First-principles data

| Formula | Case | Theory | Remark | Result |
|---|---|---|---|---|
| intergranular diffusion of Al along the Σ5 (310)[001] symmetrical tilt boundary in fcc Rh | - | DFT (r2SCAN) | this method missed its lab check; may depend on the cell's width | Al interstitial/interstitialcy migration energy, [001] direction 1.57 eV |
| Al diffusion along the coincidence interface of Cu(111) with two sheets of graphene | matched at 12:13 surface cells, rotated by 16.1°, graphene strained by -1.5% and -1.5% | RPBE+D4 | the same calculation in r2SCAN missed its lab check; an idealized interface; its electronic state is unsure; its dispersion energy is unsure | Al interstitial/interstitialcy migration energy, [-101] direction 0.96 eV; Al interstitial/interstitialcy migration energy, [1-21] direction 0.96 eV |